4H-SiC in P63mc, vanadium (V, which isn't a vacancy) on Si's site, in its lowest form at each charge | HSE06 hybrid DFT (remark: not checked against measurements) | change in charged-state formation energy at EF = VBM, q = +1, hydrostatic ΔV/V = -1.5% 41 meV | change in charged-state formation energy at EF = VBM, q = +1, hydrostatic ΔV/V = +1.5% -40 meV | ΔE_form (-2% biaxial strain, (001) plane, q = +1, EF at VBM) 178 meV | ΔE_form (+2% biaxial strain, (001) plane, q = +1, EF at VBM) -40 meV | change in defect formation energy at -1% strain under uniaxial stress along [100] for charge state +1, most favorable orientation, Fermi level at the VBM 87 meV | change in defect formation energy at +1% strain under uniaxial stress along [100] for charge state +1, most favorable orientation, Fermi level at the VBM 10 meV
alpha-Al2O3 in R-3c, Ga on Al's site next to La on Al's site, in its lowest form at each charge | HSE06 hybrid DFT (remark: not checked against measurements) | ΔEf (q = 0) at a hydrostatic volume change ΔV/V0 = -1.5% 510 meV | ΔEf (q = 0) at a hydrostatic volume change ΔV/V0 = +1.5% -497 meV | change in defect formation energy at -2% biaxial strain in the (001) plane for charge state 0 1438 meV | change in defect formation energy at +2% biaxial strain in the (001) plane for charge state 0 -1337 meV | E_form(ε = -1%) − E_form(ε = 0), uniaxial σ ∥ [100], q = 0, lowest-energy orientation 242 meV | E_form(ε = +1%) − E_form(ε = 0), uniaxial σ ∥ [100], q = 0, lowest-energy orientation -245 meV
monoclinic ZrO2 in P21/c, N on O's site next to N on O's site, in its lowest form at each charge | HSE06 hybrid DFT (remark: not checked against measurements) | change in charged-state formation energy at EF = VBM, q = +4, hydrostatic ΔV/V = -1.5% 144 meV | change in charged-state formation energy at EF = VBM, q = +4, hydrostatic ΔV/V = +1.5% -225 meV | ΔE_form (-2% biaxial strain, (001) plane, q = +4, EF at VBM) -73 meV | ΔE_form (+2% biaxial strain, (001) plane, q = +4, EF at VBM) -251 meV | formation energy change ΔE_form at the VBM for defect charge +4 (uniaxial stress ∥ [100], -1% strain) -63 meV | formation energy change ΔE_form at the VBM for defect charge +4 (uniaxial stress ∥ [100], +1% strain) 36 meV
BN in F-43m, Mg on B's site next to O on N's site, in its lowest form at each charge | HSE06 hybrid DFT (remark: not checked against measurements) | ΔEf (q = 0) at a hydrostatic volume change ΔV/V0 = -1.5% 360 meV | ΔEf (q = 0) at a hydrostatic volume change ΔV/V0 = +1.5% -353 meV | E_f(ε) − E_f(0) for charge state q = 0, biaxial strain ε = -2% in the (001) plane, most favorable orientation 724 meV | E_f(ε) − E_f(0) for charge state q = 0, biaxial strain ε = +2% in the (001) plane, most favorable orientation -756 meV | E_form(ε = -1%) − E_form(ε = 0), uniaxial σ ∥ [110], q = 0, lowest-energy orientation 179 meV | E_form(ε = +1%) − E_form(ε = 0), uniaxial σ ∥ [110], q = 0, lowest-energy orientation -195 meV